Calculated properties

Crystal, Space group, System, Method, Remark, Result
Al2BP3, Cm, "neutral Al vacancy (site 2 of 4), 72-atom cell", HSE06, -, theoretical maximum gap around the Fermi energy 0.846 eV; theoretical electronic gap between occupied and empty levels 0.000 eV
ZrNb4CrC6, "P2/m, #10", "neutral carbon interstitial (C_i), supercell of 24 atoms", r2SCAN, not the ground state, maximum host-atom displacement Δr_max 0.332 Å
LaZn2GaAl, "Imm2, #44", -, PET-MAD-S 1.6 (machine-learned potential), -, bulk modulus 76 GPa
InAl5N5As, "P3m1, #156", "substitutional sulfur impurity at the nitrogen site (SN) (site 1 of 5), substituted fraction x = 1/15", r2SCAN, -, density of states N(E) averaged over approximately EF ± 0.4 eV 0.116 states/eV per atom
BaInAuGe2, I4mm, "neutral Au vacancy, 25-atom cell, from the pure elements", r2SCAN, -, formation energy 1.81 eV
Nb2Al, I4/mcm, "Zn substituting for Al, 1 in 16", r2SCAN+SOC, -, substitution energy 0.52 eV
AsSeCl, P3m1, "sheet, 2 layers", PBEsol+D3(BJ)+SOC, -, "theoretical direct gap Eg,dir 0.807 eV"
cristobalite-like GeSe2, I-42d, "Zn substituting for Ge, 6.25% Zn", PBEsol, "doubtful: the moment doesn't fit the electron count, so bands are partly filled on this k-mesh", total magnetization of the cell 1.744 μ_B; highest spin moment of any atom 0.136 μ_B
Sc4NiCu3, "P4/mmm, #123", "neutral nickel vacancy (VNi), relative to the pure elements, supercell of 32 atoms", PBEsol, -, formation energy 1.47 eV
LaSbP2, "Cm, #8", -, r2SCAN, -, theoretical electronic gap between occupied and empty levels 0.000 eV
Pt5PdCu6, "P2/m, #10", "substitutional cobalt impurity at the platinum site (CoPt) (next to 8 Cu and 4 Pt), substituted fraction x = 1/10", HSE06, -, density of states N(E) averaged over approximately EF ± 0.4 eV 0.379 states/eV per atom; spin polarisation of the electronic states near the Fermi level -1.81 %; total magnetization of the cell 2.707 μ_B; highest spin moment of any atom 2.523 μ_B
TiN3Cl3, P-1, "neutral Ti vacancy, 28-atom cell", r2SCAN+D3(BJ), -, theoretical maximum gap around the Fermi energy 1.503 eV; theoretical electronic gap between occupied and empty levels 0.444 eV
LaAuAs, "P63/mmc, #194", "(11-20) slab, slab thickness = 4.4 Å", r2SCAN, -, surface energy 0.88 J/m2
Zr2NiP2, "P63/mmc, #194", -, MACE-MPA-0 (machine-learned potential), -, formation energy -1.30 eV atom⁻¹
Cu2ZnZrSe4, "I-42m, #121", -, LDA, -, theoretical band gap 0.74 eV
Au3Sn2Bi2, "C2/m, #12", "(110) slab, slab thickness = 4.0 Å", HISS, doubtful: it includes the strain energy of another functional's geometry, surface energy 0.43 J/m2